Simulation summary

crystal & case & theory & remark & base-10 logarithm of the TiN(100)-to-Al₂O₃ uptake rate ratio at 250 °C \\
\hline
adsorbate-free TiN(100) paired with non-crystalline Al₂O₃ bearing 7.2 OH per square nanometre & initial uptake of MoO2Br2 after the inhibitor aniline (100 Pa; a full layer wherever it stays), precursor partial pressure 10 Pa & transition-state theory on rev-vdW-DF2//r2SCAN+rVV10 (no better than guessing on published processes) & this method missed its lab check on sticking probabilities; first steps on ideal surfaces, not a film's selectivity; one patch of a glass that a learned potential made; the slab has a lower form; this approach missed its lab check on selectivity; uptake on TiN(100) is rough & -12.7 \\